DFT results

WSSe (space group Cm), sheet, 2 layers by optB88-vdW (remark: doubtful) → E_vac − E_VBM 5.2 eV
C (space group R3̄m), 2D sheet, layer count 2 by vdW-DF-C09 → calculated bandgap 0.0 eV [measured: C (graphene, P6/mmm): band gap 0.26 eV (monolayer, film, epitaxial graphene on SiC, substrate-induced gap)]
BAl₃P₂As₂ (space group P3m1), P_Al× defect (next to 4 As), 32-atom supercell, elemental reference states by DFT-LDA (remark: doubtful: it includes the strain energy of another functional's geometry) → formation enthalpy 2.2 eV
CuAu-ordered Ga₂AsP by PET-MAD-S 1.6 (machine-learned potential) → energy relative to the composition-weighted average of GaP and GaAs in their F4̄3m forms 9.967 meV/atom